We ran r²SCAN-D4/SMD//B3LYP-D4 on the H3PO4-mediated hydrolysis of the Si–Cl bond on halogen-etched silicon in aqueous media (cluster model: Si(SiH3)3–Cl) (3 additional explicit water molecules, 1 M etchant, associative mechanism) (remark: this method missed its lab check) and found that its Gibbs free energy of the reactant complex relative to the separated reactants at 25 °C is 35.5 kJ/mol, its Gibbs free energy of the first transition state (Si-O bond formation) relative to the separated reactants at 25 °C is 44.7 kJ/mol, its relative Gibbs energy of the intermediate adduct (25 °C, separated reactants taken as zero) is 41.7 kJ/mol, its ΔG‡ of the second TS (Si–Cl scission with H transfer, 25 °C) measured from the separated reactants is 34.6 kJ/mol and its Gibbs free energy of the product complex relative to the separated reactants at 25 °C is -3.8 kJ/mol. When a missing Ca atom in CaSi2 in R-3m is calculated with RPBE + dilute-defect thermodynamics with r²SCAN vibrations (remark: the same calculation in r2SCAN missed its lab check on diffusion in compounds), the log10 of the equilibrium defect site fraction (per lattice site) at 400 °C, on-stoichiometry is -5.6, the base-10 logarithm of the equilibrium number of defects per lattice site at 400 °C in off-stoichiometric material with 0.2 at.% excess calcium is -11.9 and the base-10 logarithm of the equilibrium number of defects per lattice site at 400 °C in off-stoichiometric material with 0.2 at.% excess silicon is -2.5. We ran scalar-relativistic LDA on a free pair of neutral argon and titanium atoms (lowest-energy state found, zero impact parameter, as a function of c.m. collision energy) (remark: not checked against measurements) and found that its r_min at 1 eV is 2.018 angstrom, its r_min at 3 eV is 1.796 angstrom, its r_min at 10 eV is 1.527 angstrom, its r_min at 30 eV is 1.253 angstrom, its r_min at 100 eV is 0.941 angstrom and its r_min at 300 eV is 0.712 angstrom. We ran rev-vdW-DF2 on HCOOH* → HCOO* + H* on Rh(111) precovered with 4.0 C/nm² (in-plane cell area 1.01 nm²) (remark: not checked against measurements) and found that its energy change of the surface reaction, each species adsorbed on its own is -0.21 eV.